Computed values

| compound | space group | theory | result |
|---|---|---|---|
| manganese sulfide (MnS) | P3m1 | r2SCAN | computed least direct gap 2.41 eV |
| RbLiHgCl4 | Ama2 | HSE06 | computed least direct gap 4.38 eV |
| NbRhSn half-Heusler | - | HSE06 | computed least direct gap 1.54 eV |
| Li9BN4 | C2/m | HSE06 | computed least direct gap 3.05 eV; density 1.62 g/cm³ |